- K2Mn2C12O12·2H2O in P21/c: r2SCAN, with faces that a learned potential relaxed and DFT didn't formation energy of a 5 nm particle, from slabs that a learned potential relaxed and DFT didn't -1.069 eV per atom
- MoMgTeO₆ in P2₁2₁2: HSE06 calculated band gap 4.19 eV
- HfRuP in P-62m, (11-21) surface: the study of adsorption in HSE06+D4 (starting from r2SCAN's structures) adsorption energy of H by HSE06+D4 -1.24 eV
- CrFeY₂O₆ in P2₁/c: r2SCANh largest atomic moment 3.97 μB, magnetisation 0.21 T, lead of parallel spins over the best other order -44 meV per magnetic atom
- Co₅Fe in P4/mmm: r2SCAN bulk modulus 205 GPa
- BiSn₈Be₈As₁₂P₃ in C2, (221) face: r2SCAN (remark: may be polar) surface energy 0.85 J/m²
- CuScSe2 in C2/m: r2SCAN density 5.33 g/cm³, energy above competing phases -3 meV/atom, cohesive energy 4.54 eV/atom [expt.: CuScSe2 (trigonal, P-3): density = 5.39 g/cm³ (X-ray)]
- CaFe2O4-type Co₂CaO₄: r2SCAN elongation of the equilibrium shape 1.07, flatness of the equilibrium shape 1.16, mean surface energy of the equilibrium shape 1.96 J/m², formation energy of a 5 nm particle -1.762 eV per atom